Computed values

| Formula | Space group | System | Functional | Remark | Total spin magnetic moment of the cell [Bohr magnetons] | Largest on-site spin moment [Bohr magnetons] |
|---|---|---|---|---|---|---|
| ordered Mg0.8Zn0.2O | R-3m, No. 166 | neutral Zn vacancy defect, 40-atom simulation cell | r2SCAN | doubtful: two programs disagree under PBEsol | 2 | 0.218 |
| Ta3VO10 | Pm, No. 6 | N dopant on an O site (site 10 of 10), doped with 2.5% nitrogen | PBEsol | - | 1 | 0.554 |